First-principles data

We ran r²SCAN on a Ga vacancy with added 3 H near the interface of amorphous SiO2 on amorphous InGaZnO4 (model 2) (2.4 Å into the amorphous InGaZnO4 from interface 1) (remark: one site in one model; the defect moves or rebonds away from this site; includes a wider rearrangement of the stack; not checked against measurements) and found that its binding energy (positive if bound) relative to 3 separate atoms of interstitial H 5.0 Å into the amorphous InGaZnO4, Fermi level at the CBM of amorphous InGaZnO4 is 3.12 eV.